Simulation summary

## amorphous phase of InGaZnO4 (3 K/ps quench), In atom (bonded to 5 O at 2.03 to 2.27 Å), pristine, quenched model 3
HSE06 on r2SCAN geometries results
remark: such values missed their lab check, which had only other elements; a learned potential made the glass
¹¹⁵In quadrupolar coupling constant C_Q: -338 MHz